First-principles data

According to r2SCAN+rVV10, a cubic Mo3Ga(100)/tetragonal PtS(101) stack has a shortest distance across of 2.26 Å and an interface dipole of -1.21 eV.
According to r2SCAN+rVV10, a cubic NbN(100)/monoclinic Ga2S3(010) stack has a shortest distance across of 2.51 Å.
According to r2SCAN+rVV10, a cubic ScPt3(100)/monoclinic SrGa4O7(110) stack has a shortest distance across of 1.96 Å and an interface dipole of 0.85 eV.
According to r2SCAN+rVV10 with HSE06 band edges, hexagonal CuAlO2(10-10)/TiO2(100) [P4_2/mnm] has a valence offset (film less substrate) of 1.46 eV and a conduction offset (film less substrate) of 1.58 eV.